crystal & space group & case & functional & upper cut-off frequency enclosing 50% of the integrated spectral thermal conductivity κ(ω) [cm-1] & upper cut-off frequency enclosing 90% of the integrated spectral thermal conductivity κ(ω) [cm-1] \\
\hline
GaInMgSe$_{4}$ & I$\bar{4}$ & at a temperature of 600 K & r2SCAN+rVV10 & 34 & 76 \\
orthorhombic silicon disulfide & Ibam & at a temperature of 600 K & r2SCAN+rVV10 & 146 & 327 \\
sulfur trioxide (SO$_{3}$) & P2$_{1}$/c & at a temperature of 300 K & r2SCAN+rVV10 & 264 & 605 \\
magnesioferrite (magnesium ferrite) & - & at a temperature of 300 K & r2SCAN+U & 64 & 166 \\
scandium(III) telluride (Sc$_{2}$Te$_{3}$) & R$\bar{3}$ & at a temperature of 600 K & r2SCAN+rVV10 & 39 & 80 \\
ordered CdTe$_{0.75}$S$_{0.25}$ & Pmn2$_{1}$ & at a temperature of 300 K & r2SCAN+rVV10 & 21 & 58 \\
scandium thiophosphate (ScPS$_{4}$) & P$\bar{1}$ & at a temperature of 600 K & r2SCAN+rVV10 & 43 & 132 \\
manganese gallium selenide (MnGa$_{2}$Se$_{4}$) & I$\bar{4}$ & at a temperature of 300 K & r2SCAN meta-GGA & 37 & 74 \\